Calculated properties

| Compound | Space group | Case | Method | Electronic density of states near the Fermi level (within about 0.2 eV) [states/eV per atom] |
|---|---|---|---|---|
| Mg₃PtGa₃Ge₂ | P6̄2m | (101̄0) slab, 11.7 Å thick film | r2SCAN | 0.217 |
| CaCu₂Al | - | slab cut parallel to the (112̄0) plane, thickness ≈ 10 Å, Ga substituted for the outermost Al | vdW-DF-cx | 0.553 |